First-principles data

## Cl dopant at the O site of amorphous In-Zn-O with cation ratio In:Zn = 5:1, site: O, original coordination: 3 In (2.04, 2.07, 2.11 Å), Fermi level: CBM, reference states: ½Cl2 and ½O2
DD-PBE0 results
remark: a learned potential made the glass; not checked against measurements; one site in one model; it settled at another place or with other bonds
formation energy at charge +1: 0.53 eV

## adsorbed Ta(CH3)2(NH)Cl2 on ε-TaN(10-11) (N termination)
RPBE//rev-vdW-DF2 results
remark: the same calculation in rev-vdW-DF2 missed its lab check; some starts fell apart, so it may be short-lived
formation energy relative to Ta(s), CH4(g), HCl(g), NH3(g) and H2(g): -2.37 eV

## O-precovered Ru(10-15) (8.9 O per nm²) with adsorbed SiH3SiH2, periodic surface cell of 1.35 square nanometres
rev-vdW-DF2 results
remark: this method missed its lab check on clean surfaces; the layer rearranges into a higher form than its reference, and a lower one may exist; an adsorbate has partly split; an adsorbed state may be short-lived; the search may have missed a lower arrangement of the layer
formation energy referenced to gas-phase SiH4 and H2: -2.09 eV
change in adsorption energy relative to the clean surface (positive = weaker binding): 2.01 eV

## interstitial H near the interface of SiO2 on the polar faces of Al0.25Ga0.75N, 1.5 Å into the amorphous SiO2 from interface 1, the metal face, (0001), of Al0.25Ga0.75N against SiO2, bonded to 1 O at charge +1, bonded to 1 Ga at charge -1, Fermi level at the VBM of Al0.25Ga0.75N, against H2 molecules
HISS results
remark: one site in one model; the H stays a proton, with its electrons on the stack's own atoms; not checked against measurements
formation energy of the defect with charge q = 0: 0.86 eV

## Al(CH3)F adsorbed on Al-terminated Ni2Al3(10-11)
r2SCAN+rVV10//rev-vdW-DF2 results
remark: the same calculation in rev-vdW-DF2 missed its lab check
ΔEf [Al(s), CH4(g), HF(g), H2(g) reference]: -1.97 eV

## HCOO adsorbed on (CH3)3CN-precovered Mo(110) with 2.9 (CH3)3CN per nm², periodic surface cell of 1.75 square nanometres
RPBE//rev-vdW-DF2 results
remark: the same calculation in rev-vdW-DF2 missed its lab check on clean surfaces
formation energy (gas-phase references: H2O, CH4, H2): 1.55 eV

## Ni(CH3NC(CH3)NCH2)(Me-amd) adsorbed on Ni/Si-terminated NiSi(010) (axes b < a < c), Me-amd: N,N'-dimethylacetamidinate
optB88-vdW//rev-vdW-DF2 results
remark: the same calculation in rev-vdW-DF2 missed its lab check; the surface itself rearranges
ΔEf [Ni(s), CH4(g), NH3(g), H2(g) reference]: 5.37 eV

## Ag [Fm-3m], neutral Ag vacancy
optB86b-vdW on r2SCAN geometries results
remark: not checked against measurements
formation energy E_f: 0.95 eV

## cyclo[CCH2CH2CHCHCH2CH2CH] adsorbed on Rh(211) precovered with 15.0 O per nm², 1.07 nm² cell
rev-vdW-DF2 results
remark: this method missed its lab check on clean surfaces; the surface itself rearranges; the search may have missed a lower arrangement of the layer
formation energy referenced to gas-phase CH4 and H2: 7.81 eV
change in adsorption energy relative to the clean surface (positive = weaker binding): 2.01 eV

## interstitial Cl in amorphous In-Ga oxide (In:Ga = 1:5), mean over sites, Fermi level at the conduction band minimum, against ½Cl2
HSE06 results
remark: a learned potential made the glass; not checked against measurements
formation energy at charge -1: -0.85 eV

## AlH3Cl on the Al/Cu-terminated (101) facet of the θ phase of CuAl2
r2SCAN+rVV10//rev-vdW-DF2 results
remark: the same calculation in rev-vdW-DF2 missed its lab check; some starts fell apart, so it may be short-lived
formation energy relative to Al(s), HCl(g) and H2(g): -1.78 eV

## Hf(N(CH3)2)3 adsorbed on Si-terminated HfSi(210) (axes b < c < a)
optB88-vdW//rev-vdW-DF2 results
remark: the same calculation in rev-vdW-DF2 missed its lab check
ΔEf [Hf(s), CH4(g), NH3(g), H2(g) reference]: 1.15 eV

## CCCH2CH2CO adsorbed on the Ir(100) surface
RPBE//rev-vdW-DF2 results
remark: the same calculation in rev-vdW-DF2 missed its lab check
formation energy (gas-phase references: CH4, H2O, H2): 6.00 eV

## Al/Ru-terminated RuAl(110) with adsorbed RuHCl(CO)3
r2SCAN+rVV10//rev-vdW-DF2 results
remark: the same calculation in rev-vdW-DF2 missed its lab check; the slab's lower magnetic state isn't used
formation energy relative to Ru(s), CH4(g), H2O(g), HCl(g) and H2(g): 1.74 eV

## interstitial H2O (molecular or as 2 OH) in a-In-Ga-Zn-O with In:Ga:Zn = 1:1:4, averaged over void-adjacent sites, EF at the CBM, relative to H₂O(g)
r2SCAN results
remark: a learned potential made the glass; not checked against measurements, and a related check on crystals missed; without dispersion
E_f at q = 0, intact molecule: -0.79 eV

## ZrBr adsorbed on Al-terminated D023-ZrAl3(110)
r2SCAN+rVV10//rev-vdW-DF2 results
remark: the same calculation in rev-vdW-DF2 missed its lab check
formation energy relative to Zr(s), HBr(g) and H2(g): -2.33 eV

## CH on the Ni-terminated (100) surface of δ-Ni2Si (axes b < a < c) bearing 13.4 Si atoms per nm², periodic surface cell of 1.05 square nanometres
r2SCAN+rVV10//rev-vdW-DF2 results
remark: the same calculation in rev-vdW-DF2 missed its lab check on clean surfaces
formation energy referenced to gas-phase CH4 and H2: 0.66 eV
change in adsorption energy relative to the clean surface (positive = weaker binding): -0.95 eV

## C on Si's site near the interface of SiO2 on the polar faces of 4H-SiC, 4.9 Å into the amorphous SiO2 from interface 1, the Si face, (0001), of 4H-SiC against SiO2, at a site bonded to 4 O, Fermi level at the VBM of 4H-SiC, against graphite and Si
r2SCAN results
remark: one site in one model; not checked against measurements
formation energy of the defect with charge q = 0: 7.19 eV

## CHNH2 on Si-terminated Mo5Si3(110)
r2SCAN+rVV10//rev-vdW-DF2 results
remark: the same calculation in rev-vdW-DF2 missed its lab check
formation energy (gas-phase references: CH4, NH3, H2): 0.84 eV

## CH3CCH2 adsorbed on Al-terminated NiAl(100)
RPBE//rev-vdW-DF2 results
remark: the same calculation in rev-vdW-DF2 missed its lab check
formation energy referenced to gas-phase CH4 and H2: 2.71 eV

## oxygen interstitial (O_i) in amorphous In-Zn oxide with In:Zn = 1:1, at a site where it rests at charge 0 as a peroxide ion, with O bonded to Zn at 1.99 Å, In at 2.13 Å, Zn at 2.46 Å, and O bonded to Zn at 1.94 Å, In at 2.42 Å, Fermi level at the conduction band minimum, against ½O2
r2SCAN results
remark: a learned potential made the glass; not checked against measurements, and a related check on crystals missed; a single hole may be bound too weakly; one site in one model; a lower form of another sort isn't counted
formation energy at charge -1: 0.23 eV

## SiH2CH3 on Si-terminated tetragonal MoSi2(112) with 12.1 preadsorbed O atoms per nm², periodic surface cell of 1.24 square nanometres
RPBE//rev-vdW-DF2 results
remark: the same calculation in rev-vdW-DF2 missed its lab check on clean surfaces; the surface itself rearranges; the layer has a lower arrangement that the search missed; may include a further rebuilding of the surface
formation energy (gas-phase references: CH4, SiH4, H2): 0.66 eV
change in adsorption energy relative to the clean surface (positive = weaker binding): 0.82 eV

## SiH3SiHSiH3 adsorbed on Si-terminated NbSi2(10-12) precovered with 13.7 Si per nm², 1.53 nm² cell
rev-vdW-DF2 results
remark: this method missed its lab check on clean surfaces; the layer has a lower arrangement that the search missed
formation energy referenced to gas-phase SiH4 and H2: -0.96 eV

## Cl on O's site in amorphous InGaZnO4, at an O site originally bonded to Zn at 1.91 Å, In at 2.16 Å, In at 2.16 Å, In at 2.29 Å, Fermi level at the conduction band minimum, against ½Cl2 and ½O2
r2SCAN results
remark: a learned potential made the glass; not checked against measurements; one site in one model
formation energy at charge +1: 2.24 eV